Calculated properties

With a mean-field microkinetic model on rev-vdW-DF2 (worse than guessing on published processes), we obtain for W thermal ALD process WO$_2$Cl$_2$/NH$_3$/H$_2$ on W(110) (doses: 10 Pa for 2 s then 100 Pa for 10 s then 100 Pa for 10 s, with 5 s purges) (remark: this model missed its lab check; saturation is unsure, as dense layers rebuild the surface; no growth of W; that may be false, as this functional puts deposition too far uphill) a net W atom uptake per ALD cycle at 100 °C of 0.00 atoms/nm², a net W atom uptake per ALD cycle at 200 °C of 0.00 atoms/nm², a net W atom uptake per ALD cycle at 300 °C of 0.00 atoms/nm² and a net W atom uptake per ALD cycle at 400 °C of 0.00 atoms/nm².